formula & space group & system & method & remark & result \\
\hline
Rh & Fm-3m, no. 225 & Ti-C pair (Ti on Rh's site and interstitial C), 108-site cell, d_pair = 3.36 Å, 3 host neighbors in common, CN(C–Rh) = 6 & RPBE on rescaled r2SCAN geometries & not checked against measurements & E_bind (> 0 attractive, < 0 repulsive) 0.092 eV \\
NH2/NH-terminated β-Si3N4(0001) (6.0 NH2 nm⁻², 6.0 NH nm⁻²) & - & reaction N-SiHCl2* + NH2 → N-SiCl2(NH2)* + H (ligand's substitution by a radical; following N-H* + SiHCl3 → N-SiHCl2* + HCl; the grafted Si is bonded to one NH of the surface), 1.50 nm² surface cell & r2SCAN+rVV10 & - & product-state bond length of the newly formed Si–N bond 1.70 Å \\
bixbyite In2O3 & - & substitutional Mo on the In site, charge +1, spin 1, on the In site with 6 O at a mean 2.19 Å, about C2 symmetry, nucleus: O with 1 Mo at 2.01 Å and 3 In at 2.24 to 2.30 Å, 2.01 Å from the atom with the most spin, mean of 2 alike & r2SCAN on HSE06 geometries & the sign means little, as η is near 1 & eQV_zz/h at the ¹⁷O nucleus 2.72 MHz \\
gas-phase dissociative ionization e⁻ + NbPhF4 → NbPhF3⁺ + F + 2 e⁻ & - & - & B2GP-PLYP-D3(BJ)//ωB97X-D3(BJ) & not checked against measurements & 0 K thermochemical threshold energy 12.38 eV \\
Ge(001) 2×1 surface without co-adsorbates & - & reaction F* + H* → HF(g) (recombinative desorption) at facing atoms of two dimer rows (Ge-F and Ge-H), 2.56 nm² surface cell & rev-vdW-DF2//r2SCAN+rVV10 & not checked against measurements & energy of reaction to the separated products 0.98 eV; reaction energy to the adsorbed products, before desorption 0.71 eV; energy needed to release the adsorbed product into the gas phase 0.27 eV \\
hydroxylated (0001) surface of hexagonal La2O3 with 10.0 OH groups per nm² & - & N atom (in C4H12N2Ti; bonded to 2 C and Ti; accepting an H bond from O; one of 2 alike) of the adsorbed product of the step O-H* + O-Ti(NMe2)3* → (O)2Ti(NMe2)2* + HNMe2 (earlier: Ti(NMe2)4 binds at O-H and loses NMe2 as HNMe2), coverage = 0.83/nm2 & r2SCAN ΔSCF on r2SCAN+rVV10 geometries & its lab check passed, but had no case like this; one of several forms of this termination; the surface is metastable, as it has a lower form; the product may have lower forms; a little less sure, as it converged slowly & N 1s binding energy (referenced to the vacuum level of the adsorbate-free surface, calibrated to one measured line) 401.57 eV \\
hydroxylated α-cristobalite SiO2(101) with 4.9 single silanols per nm² & - & reaction O-Co(C5H5)* + H2O2 → O-Co(OOH)* + CpH (co-reactant's ligand exchange; following O-H* + CoCp2 → O-Co(C5H5)* + CpH; the grafted Co is bonded to one O and one OH of the surface), 1.63 nm² surface cell & rev-vdW-DF2//r2SCAN+rVV10 & r2SCAN+rVV10 missed its lab check on barriers; a lower path may exist; a spin crossing wasn't calculated; the reference surface isn't in its lowest form; the reference surface relaxed to a lower form; the surface rearranged as it relaxed & barrier height referenced to the adsorbed state 1.45 eV; energy of the transition state above the separated reactants 0.01 eV; reverse reaction barrier relative to the adsorbed product state 0.73 eV; energetic span of the reaction path, desorption included (largest rise from any state to a later one) 1.77 eV \\
cubic BAs & F-43m & Sc on B's site, net spin 1 μB at charge +1 and 0 μB at charge 0 & r2SCAN meta-GGA & it has rearranged away from the named sites; one charge would lose its carrier to a band; such values missed their lab check & effective phonon energy ħΩ in charge state +1, along the +1/0 configuration coordinate 15 meV; relaxation energy in charge state 0, from the equilibrium geometry of charge state +1 0.36 eV; Huang–Rhys S of the final charge state 0 after a vertical transition at the geometry of charge state +1 20; effective phonon energy ħΩ in charge state 0, along the +1/0 configuration coordinate 18 meV; emission FWHM at 0 K for electron capture in charge state +1 0.10 eV \\
the reactant complex of the gas-phase oxidative addition Ir(EtCp)(CO) + CH3CH2I → Ir(C2H5)(EtCp)I(CO) & - & triplet & ωB97M-V//ωB97X-D3(BJ) & not checked against measurements; strong spin-orbit coupling is left out & enthalpy change from the free reactants at 298 K -16.3 kJ/mol \\
the reaction Ti(CH3)2Cp2* → Ti(CH3)Cp2* + CH3* on Si-terminated C54-TiSi2(111) precovered with 13.2 H per nm² & - & 1.82 nm² cell & rev-vdW-DF2 & this method missed its lab check on clean surfaces' barriers; the layer has a lower arrangement that the search missed; the surface itself rearranges; counts from the reactant's rearranged layer; the top may be too high, as its layer is in a higher form than the reactant's; the search may have missed a lower arrangement of the layer; may include a further rebuilding of the surface; any barrier to entering the layer is left out; only an estimate, as no saddle converged & apparent activation energy relative to the gas-phase reactant 0.20 eV \\
amorphous In-Zn oxide (In:Zn = 2:1) & - & O atom (of a hydroxyl; neighbours In at 2.13 Å (which has 5 O), Zn at 2.25 Å (4 O), In at 2.28 Å (6 O); H at 1.018 Å; 1.02 Å from the defect) at interstitial H (charge +1; as a hydroxyl; nearest metals In at 2.5 Å, In at 2.6 Å, Zn at 2.7 Å, In at 2.8 Å and Zn at 2.9 Å), 1 eV broadening, energy scale calibrated to ZnO's measured peak & r2SCAN with a full core hole & such values missed their lab check; a learned potential made the glass & onset energy of the oxygen K-edge NEXAFS spectrum at the 0.25 Mb level 532.84 eV; O K-edge absorption centroid position in the 528–548 eV window 539.45 eV; O K-edge XANES peak energy (peak 1 of 2) 534.8 eV; photon energy of O K-edge absorption peak 2 of 2 539.6 eV \\
Ga-Zn-O in the amorphous phase (Ga:Zn at. ratio 1:1) & - & O atom (neighbours Ga at 1.80 Å (which has 4 O), Zn at 1.95 Å (4 O), Zn at 1.98 Å (4 O); 3.4 Å from the defect) at an O vacancy (charge 0; the missing O was bonded to 2 Ga and 1 Zn; nearest metals Ga at 1.5 Å, Ga at 1.7 Å, Zn at 2.5 Å, Ga at 3.5 Å and Ga at 3.8 Å) & HSE06 on r2SCAN geometries & such values missed their lab check; a learned potential made the glass & ¹⁷O quadrupole coupling constant (C_Q) -5.52 MHz; electric-field-gradient (EFG) asymmetry η 0.58 \\
(0001)-oriented α-Al2O3 with its surface hydroxylated to 15.3 bridging OH per nm² & - & F atom (bonded to 2 Al of the surface) of reacted PF5 (split into F4HOP (with OH from the slab, with no bond to the surface) and F (on Al)), coverage = 0.73/nm2 & PBEsol ΔSCF on r2SCAN+rVV10 geometries & not checked against measurements; other products may be lower & core-level F 1s binding-energy shift relative to F bonded to P in gaseous PF5, a mean over 5 such atoms -5.32 eV \\
amorphous phase of In-Ga-Zn-O with 1:2:1 cation stoichiometry & - & O atom (bonded to 2 In and 2 Ga; 3.17 Å from the defect) at interstitial H (charge -1; as H on metal; nearest metals Ga at 1.7 Å, In at 2.1 Å, Zn at 3.5 Å, Ga at 3.6 Å and Ga at 3.8 Å) & HSE06 on r2SCAN geometries & such values missed their lab check; a learned potential made the glass; usually not the lowest form at this charge; includes a lasting rearrangement of the glass & ¹⁷O quadrupole coupling constant (C_Q) -1.93 MHz \\
bilayer of a-HfO2 on top of a-In3GaZn2O8 & - & In atom (bonded to 5 O at 2.04 to 2.34 Å; 2.2 Å from the defect's centre; 3.1 Å into the amorphous In3GaZn2O8 from the interface) at an O vacancy (charge +2; 4.0 Å into the amorphous In3GaZn2O8 from the interface) in a stack & PBEsol ΔSCF on HSE06 geometries & atoms' shifts narrowly missed their lab check; one small model of the interface; atoms move off their sites; the defect has rebonded away from its first site & In 3d BE shift (reference: mean peak position inside the amorphous In3GaZn2O8, defect absent) 0.74 eV; In 3d binding energy shift due to initial-state effects, relative to the line averaged over the interior of the amorphous In3GaZn2O8 before the defect is introduced 0.79 eV; In 3d binding energy shift arising from final-state effects, relative to the average line inside the amorphous In3GaZn2O8 in the absence of the defect -0.05 eV \\
zinc-blende GaAs & F-43m, no. 216 & substitutional O on the As site paired with substitutional Si on the Ga site, lowest formation energy configuration for each q & HSE06 hybrid DFT & - & defect level E(+2/0) − Ev, hydrostatic strain with ΔV/V₀ = -1.5% 0.549 eV; defect level E(+2/0) − Ev, hydrostatic strain with ΔV/V₀ = +1.5% 0.687 eV; ε(+2/0) − E_VBM at -2% (001) biaxial strain, lowest-energy orientation 0.318 eV; ε(+2/0) − E_VBM at +2% (001) biaxial strain, lowest-energy orientation 0.541 eV; thermodynamic transition level (+2/0) relative to the valence band maximum, uniaxial stress along [110] giving -1% strain, energetically preferred orientation 0.524 eV; thermodynamic transition level (+2/0) relative to the valence band maximum, uniaxial stress along [110] giving +1% strain, energetically preferred orientation 0.596 eV \\
isolated Na adatom on W(100) & - & - & r2SCAN+rVV10 & the slab's magnetism may be an artefact & distance to the closest W atom at the transition state for the easiest surface hop 3.21 Å; adatom z coordinate at the saddle point of the easiest hop, with the clean surface's topmost atom at z = 0 2.66 Å; q_Bader at the saddle point of the easiest hop 0.79 e; magnitude of the Hirshfeld atomic spin population N↑ − N↓ of the adatom at the easiest hop's saddle point 0.01 Bohr magnetons \\
HfZrO4 & Pc & Sr on Hf's site next to a vacancy of O, polar orthorhombic phase, Hf and Zr in alternate (001) planes, charge +1, spin 1/2, on the O site with 2 Hf and 1 Zr at a mean 2.11 Å, about C1 symmetry, nucleus: Hf with 7 O at 2.09 to 2.23 Å, 3.81 Å from the atom with the most spin & HSE06 hybrid DFT & this charge is never the stable one & Voronoi spin population of the atom 0.000 electrons; d contribution to the site's PAW-sphere spin magnetisation -0.001 electrons \\
perovskite SrZrO3:Si (1 Si_Zr per 8 f.u.) & - & R-3 phase, no external stress & r2SCAN+rVV10 & not checked against measurements & O-projected weight of the valence band edge 0.97; relative contribution of Zr orbitals to the CB edge 0.81; relative contribution of Sr orbitals to the CB edge 0.11; relative contribution of O orbitals to the CB edge 0.08 \\
In-Ga-O in the amorphous phase (In:Ga at. ratio 3:1) & - & nearest metal to an H on metal at an O vacancy holding two H (charge 0) & r2SCAN ΔSCF & not checked against measurements; a learned potential made the glass & mean Ga 2p core-level binding-energy shift over 9 Ga sites (relative to the Ga mean in the defect-free film) -0.15 eV; Ga 2p binding energy minus its mean value in the defect-free film (minimum over 9 Ga sites) -0.73 eV; highest Ga 2p core-level shift among 9 Ga sites, relative to the mean Ga 2p binding energy of the defect-free film 0.17 eV; dispersion (1 s.d.) of gallium 2p core-level shifts among the 9 such sites occupied by gallium 0.27 eV; ΔEB(Ga 2p) averaged over the 6 sites with a first coordination shell of 3 O and 1 H, measured from the mean Ga value in the film without defects -0.21 eV; ΔEB(Ga 2p) averaged over the 3 sites with a first coordination shell of 4 O and 1 H, measured from the mean Ga value in the film without defects -0.03 eV \\
amorphous HfSiO4 & - & reaction Si-O + CH3OH → Si-OCH3 + H-O of one molecule with one Si-O bond, at one 1.63 Å bond picked as typical, with the attacked Si bonded to 4 O, and the leaving O to 1 Si and 1 Hf at an angle of 137° to the bond & transition-state theory on r2SCAN+rVV10 & not checked against measurements; a learned potential made the glass; other bonds change too; the search is unsure in glasses with a metal; the highest of 2 saddles; the attacked bond doesn't fully break; a higher saddle may lie on the way; no tunnelling or back reaction & log10 of the number of reactions per bond per second at 400 °C when equilibrated with the gas at 1 bar -13.3; log10 of the number of reactions per bond per second at 900 °C when equilibrated with the gas at 1 bar -6.6 \\
low-density amorphous InGaZnO4 (5.53 g/cm³) & - & Ga atom (bonded to 5 O; 3.94 Å from the defect) at an O vacancy with one H 2.2 Å away (charge -1; as H on metal; the missing O was bonded to 2 In and 1 Ga; the metals nearest to the vacant site are In at 1.4 Å, In at 1.9 Å, Ga at 2.9 Å, Zn at 3.0 Å and Ga at 3.1 Å) & LAK on r2SCAN geometries & such values missed their lab check; a learned potential made the glass; it may ionize in a larger cell; metals trap two of the electrons, and in HSE06 such forms are almost never as stable as charge +1; the sign means little, as η is near 1 & ⁷¹Ga quadrupolar coupling constant C_Q -21.1 MHz \\
In-Zn-O in the amorphous phase (In:Zn at. ratio 1:2) & - & Zn atom (neighbours O at 1.94, 1.97 and 2.02 Å; H at 1.68 Å; nearest metal Zn at 2.94 Å; 1.68 Å from the defect) at an O vacancy holding one H (charge +1; as H on metal; the missing O was bonded to 2 In and 2 Zn; nearest metals Zn at 1.9 Å, In at 2.3 Å, Zn at 2.6 Å, In at 2.7 Å and Zn at 3.1 Å) & r2SCAN ΔSCF & not checked against measurements; a learned potential made the glass; without the cell's charged background, about 0.2 eV higher per unit of positive charge & Zn 2p XPS binding energy shift vs. the mean over Zn atoms in the defect-free film 0.49 eV \\
In-Ga-O in the amorphous phase (In:Ga at. ratio 1:2) & - & O atom (bonded to 1 In and 2 Ga; 2.52 Å from the defect) at an O vacancy holding one H (charge -1; as H on metal; the missing O was bonded to 2 In and 1 Ga; nearest metals In at 1.9 Å, In at 1.9 Å, Ga at 1.9 Å, In at 3.3 Å and Ga at 3.5 Å) & r2SCAN meta-GGA & such values missed their lab check; a learned potential made the glass; metals trap two of the electrons, and in HSE06 such forms are almost never as stable as charge +1 & ¹⁷O quadrupole coupling constant (C_Q) 6.08 MHz; electric-field-gradient (EFG) asymmetry η 0.38 \\